Computed values

[r2SCAN+rVV10] bare monoclinic HfO2(-111), surface Hf atom (bonded to 6 O, and to O of the adsorbate; 1.4 Å below the adsorbate-free surface's top heavy atom; one of 3 alike) beside intact adsorbed dicobalt hexacarbonyl tert-butylacetylene, coverage 0.76 per nm² (remark: at best metastable, as a reacted form is lower): minimum Hf–O bond length = 2.07 Å, d_max(Hf–O) = 2.14 Å, bond length between surface Hf and adsorbate O = 2.42 Å